{"compound": "MoSi2", "space_group": "I4/mmm", "system": "(001) cleavage through a layer of substitutional C on Si sites, C11b, C areal density 2.44 atoms/nm², i.e. 1 per 4 primitive cells of the cleavage plane, no net charge, cleavage between layers separated by 1.33 Å, symmetric Si termination", "method": "r2SCAN+rVV10 on r2SCAN geometries", "remark": "not checked against measurements", "change in the work of rigid separation from the pure host value, per carbon atom [eV]": -1.94, "ideal cleavage strength (rigid separation, estimated at the opening where the r2SCAN stress peaks) [GPa]": 32.1, "relative change in cohesive strength vs. the pure crystal (estimated at the r2SCAN peak-stress separation) [%]": -11.6}